With LDA, we obtain for D03 Mn$_{3}$Si (+1% biaxial strain in the (001) plane) a density of states within about 0.2 eV of the Fermi level of 1.222 states/eV per atom, a mean Fermi velocity of 1.720 10⁵ m/s, a spin polarisation near the Fermi level of 45.94 %, a largest spin moment on one atom of 1.622 μB, a magnetocrystalline anisotropy (positive for an easy axis) of -0.003 meV/atom and a magnetocrystalline anisotropy per volume (positive for an easy axis) of -0.042 MJ/m³. Experimentally, unstrained Mn3Si (DO3, Fm-3m) has an ordered moment of 1.72 μB (for Mn, B site).

Calculations on VGaGe (P3$_{1}$12) with MS1 yield a density of states within about 0.2 eV of the Fermi level of 0.557 states/eV per atom.

With HSEsol, we obtain for ZrTaV6 (Amm2) (on the lattice of ZrTaNb6) (remark: doubtful: a control may not isolate what it is meant to, or may not be quite as described) a density of states within about 0.2 eV of the Fermi level of 0.713 states/eV per atom.

With r²SCAN, we obtain for Hf2OsIn (P4/mmm) (on the lattice of Hf2FeIn) a density of states within about 0.2 eV of the Fermi level of 0.691 states/eV per atom.

With HISS, we obtain for TaRu3 (Pm-3m) (on the lattice of VRu3) a density of states within about 0.2 eV of the Fermi level of 0.751 states/eV per atom, a mean Fermi velocity of 6.876 10⁵ m/s, a shear modulus (Hill average) of 172.6 GPa, a Young's modulus (Hill average) of 461.3 GPa, an elastic constant C11 of 580.0 GPa and an elastic constant C12 of 415.1 GPa.

Calculations on LaCo$_{2}$Zn$_{2}$ (I4/mmm) with PBEsol+SOC yield a density of states within about 0.2 eV of the Fermi level of 0.734 states/eV per atom.

With r²SCAN, we obtain for TiLiAu (I4mm) (remark: not the ground state) a density of states within about 0.2 eV of the Fermi level of 0.546 states/eV per atom, a mean Fermi velocity of 3.579 10⁵ m/s, a spin polarisation near the Fermi level of 38.26 % and a largest spin moment on one atom of 0.759 μB.

Calculations on Hf2Mn3Ga (R-3m) (at 5 GPa) with GGA-PBEsol yield a density of states within about 0.2 eV of the Fermi level of 0.929 states/eV per atom.

With PBEsol+SOC, we obtain for RuCoSi (P4/nmm) (+3% biaxial strain in the (001) plane) a density of states within about 0.2 eV of the Fermi level of 1.077 states/eV per atom, a largest spin moment on one atom of 0.556 μB and a largest orbital moment on one atom, in size of 0.024 μB.

With GGA-PBEsol, we obtain for Sn$_{2}$Cd$_{3}$STe$_{4}$ (C2/m) a density of states within about 0.2 eV of the Fermi level of 0.209 states/eV per atom.

With r²SCAN, we obtain for Co$_{3}$Al$_{4}$ (I4/mmm) a density of states within about 0.2 eV of the Fermi level of 0.268 states/eV per atom, a spin polarisation near the Fermi level of -5.72 %, a shear modulus (Hill average) of 95.41 GPa, a Young's modulus (Hill average) of 235.4 GPa, an elastic constant C11 of 215.3 GPa and an elastic constant C12 of 110.8 GPa.

With GGA-PBEsol, we obtain for ordered Mg$_{1.5}$Zn$_{0.5}$Pd (Cmmm) a density of states within about 0.2 eV of the Fermi level of 0.327 states/eV per atom.

With HSE12s+SOC, we obtain for TaIr3Al2 (P4/mmm) (at 5 GPa) a density of states within about 0.2 eV of the Fermi level of 0.232 states/eV per atom.

With MS-B86bl, we obtain for Ti$_{4}$WIn$_{3}$ (P4/mmm) a density of states within about 0.2 eV of the Fermi level of 0.756 states/eV per atom.

With WC, we obtain for MoGaO$_{2}$ (R$\bar{3}$m) a density of states within about 0.2 eV of the Fermi level of 0.371 states/eV per atom and a mean Fermi velocity of 6.049 10⁵ m/s.

With r²SCAN, we obtain for Nb$_{4}$CN$_{3}$ (Cmmm) a density of states within about 0.2 eV of the Fermi level of 0.375 states/eV per atom.